crystal; symmetry; case; method; surface energy [J/m2]
(111̄) Cu₈MnAl₇O₁₆ surface; C2/m; -; r²SCAN; 0.98
(101̄1) CdIn₄As₄S surface; R3m; -; r2SCAN+rVV10; 0.87
(021) LaPO surface; Cmcm; -; r²SCAN; 0.51
(021) P₄O₃S₆ surface; P2₁/m; -; r2SCAN+rVV10; 0.13
Rh2Si; I4/mcm; (101) surface; r²SCAN; 1.97
(101̄1) Mg₂MnF₆ surface; P3̄1m; -; r2SCAN+U; 0.65
(100) orthorhombic NdGaO₃ surface; -; -; r²SCAN; 1.40
(101) Cu₂BeGeTe₄ surface; I4̄; -; r2SCAN+rVV10; 0.59
(100) Ag₂ZnGa surface; Pmm2; -; r²SCAN; 0.79
(001) Mg₄PdGa₃ surface; Pmm2; -; r²SCAN; 0.85
(110) Mn₂FeGe surface; F4̄3m; -; r²SCAN; 1.49
TaRhSi; Pnma; (210) surface; r2SCAN+rVV10; 2.79